Simulation summary

- aminated (001)-oriented monoclinic HfO2 with surface densities of 3.8 nm⁻² for bridging NH2 and 3.8 nm⁻² for bridging OH, surface Hf atom (bonded to 5 O and N, and to Cl of the adsorbate; 1.2 Å below the adsorbate-free surface's top heavy atom) beside intact adsorbed BCl3, coverage 0.95 per nm²: PBEsol ΔSCF on r²SCAN+rVV10 geometries (remark: its lab check passed, but had no case like this; the surface is metastable, as it has a lower form; its calibration, in a metal, may not carry over; less sure for a transition metal in a compound) binding energy E_b of the hafnium 4f7/2 level with respect to the vacuum level of the surface without adsorbates (calibrated to one measured line) 20.64 eV